Calculated properties

| Compound | Case | Functional | Remark | Electron-impact TICS at 10 eV [Å²] | Electron-impact TICS at 12 eV [Å²] | Electron-impact TICS at 15 eV [Å²] | Electron-impact TICS at 20 eV [Å²] | Electron-impact TICS at 30 eV [Å²] | Electron-impact TICS at 50 eV [Å²] |
|---|---|---|---|---|---|---|---|---|---|
| gaseous MnEt(CO)4 | name: tetracarbonyl(ethyl)manganese | binary-encounter-Bethe (BEB) theory on G0W0 levels//ωB97X-D3(BJ) | not checked against measurements | 0.509 | 1.22 | 2.45 | 6.42 | 13.3 | 19.7 |